DFT results

- InScAl₂O₆ [Cm]: optB88-vdW harmonic mean of the directional hole effective masses 2.176 m0
- HfSn3S4Se4 [Pm]: PBE (remark: doubtful: the gap is so narrow that the bands may be inverted) harmonic mean of the directional hole effective masses 0.500 m0
- RbAlHf2O6 [P4/mmm]: LDA (remark: doubtful) harmonic mean of the directional hole effective masses 2.485 m0
- Sn₂AsBr [Pmn2₁]: GLLB-SC harmonic mean of the directional hole effective masses 0.315 m0